First-principles data

the reaction CoCl2* + Al* → AlCl* + CoCl* on Al/Co-terminated CoAl(110) precovered with 14.3 Al per nm², 0.91 nm² cell
functional: r²SCAN+rVV10//rev-vdW-DF2
remark: the same calculation in rev-vdW-DF2 missed its lab check on clean surfaces' barriers; an adsorbed state may be short-lived; it may split as it lands; the barrier may be too low, as DFT didn't follow the whole path; DFT didn't follow the whole path; the slab's lower magnetic state isn't used
barrier height from the separately adsorbed reactants: 0.24 eV

reaction Ni(tmeda)(C2H5)Cl* + H* → Ni(tmeda)Cl* + C2H6* on Al-terminated NiAl(100), tmeda: tetramethylethylenediamine
functional: optB88-vdW//rev-vdW-DF2
remark: the same calculation in rev-vdW-DF2 missed its lab check; a bond is so stretched that an adsorbate may be little more than its pieces; a pose with a barely broken bond is lower; an earlier saddle may be higher; the top lies below the separated reactants or products
barrier height from the separately adsorbed reactants: -0.14 eV

reaction of adsorbed cyclo[CCCH2CH2CCH(O)CH2CH2] with adsorbed O to adsorbed cyclo[CCCH2CH2CH(O)CCH2CH] and OH on Ir(100)
functional: rev-vdW-DF2
remark: this method missed its lab check
barrier height from the separately adsorbed reactants: 1.66 eV

Langmuir–Hinshelwood step NbBr5* + H* → NbBr4* + HBr* on H-precovered (9.8 H per nm²), Si-terminated NbSi2(10-12), slab area 1.53 × 10⁻¹⁴ cm² per cell
functional: r²SCAN+rVV10//rev-vdW-DF2
remark: the same calculation in rev-vdW-DF2 missed its lab check on clean surfaces' barriers; the surface itself rearranges; the layer rearranges into a higher form than its reference, and a lower one may exist; it may split as it lands; the barrier may be too high, as the path starts above the reactants' lowest state; the saddle has no imaginary mode on a rigid slab
barrier height from the separately adsorbed reactants: 1.82 eV

H2O* + I* → HI* + OH* on the Si-terminated HfSi(210) surface (b < c < a)
functional: rev-vdW-DF2
remark: this method missed its lab check; a lower minimum lies just before the saddle
barrier height from the separately adsorbed reactants: 0.97 eV

reaction Al(CH3CH(CH2)CH3)3Cl* + ZrCl3* → Al(CH3CH(CH2)CH3)2Cl* + Zr(CH3CH(CH2)CH3)Cl3* on Al-terminated D023-ZrAl3(110)
functional: rev-vdW-DF2
remark: this method missed its lab check
barrier height from the separately adsorbed reactants: 0.63 eV

reaction Rh(C2H4)2(acac)* + O* → Rh(C2H4)2* + CH3C(O)2CHC(CH3)O* on Rh(100), acac: acetylacetonate
functional: optB88-vdW//rev-vdW-DF2
remark: the same calculation in rev-vdW-DF2 missed its lab check; only an estimate, as no saddle converged
barrier height from the separately adsorbed reactants: 1.76 eV

NiCl2_ads + Si(CH3)3_ads → NiCl_ads + SiCl(CH3)3_ads over Ni(111)
functional: RPBE//rev-vdW-DF2
remark: only an estimate, as no saddle converged
barrier height from the separately adsorbed reactants: 1.70 eV

reaction MoO(OH)Br2* + H* → MoOBr2* + H2O* on Mo/Si-terminated tetragonal MoSi2(110)
functional: optB88-vdW//rev-vdW-DF2
remark: the same calculation in rev-vdW-DF2 missed its lab check; the saddle is only one stage's, and another may be higher; DFT didn't follow the whole path
barrier height from the separately adsorbed reactants: 1.91 eV

formation of Ta(CH3O)3N* and CH3OH* from Ta(CH3O)4N* and H* on the nitrogen-terminated (10-11) facet of ε-TaN
functional: optB88-vdW//rev-vdW-DF2
remark: the same calculation in rev-vdW-DF2 missed its lab check; the saddle is only one stage's, and another may be higher; a lower path, on which other bonds change too, may exist; a much lower path may exist; DFT didn't follow the whole path
barrier height from the separately adsorbed reactants: 2.01 eV

reaction IrCl(CO)3* + Si* → Ir(CO)3* + SiCl* on Si-terminated IrSi(011) (axes b < a < c) precovered with 7.6 Si per nm², slab area 1.57 × 10⁻¹⁴ cm² per cell
functional: r²SCAN+rVV10//rev-vdW-DF2
remark: the same calculation in rev-vdW-DF2 missed its lab check on clean surfaces' barriers; an adsorbed state may be short-lived; it may split as it lands; the path may rise further; only an estimate, as no saddle converged
barrier height from the separately adsorbed reactants: 1.01 eV

Al(N(CH3)2)_ads + H_ads → Al_ads + HN(CH3)2_ads on a RuAl(110) slab with a mixed Al/Ru top layer
functional: r²SCAN+rVV10//rev-vdW-DF2
remark: the same calculation in rev-vdW-DF2 missed its lab check; the saddle is only one stage's, and another may be higher; DFT didn't follow the whole path; the slab's lower magnetic state isn't used
barrier height from the separately adsorbed reactants: 1.48 eV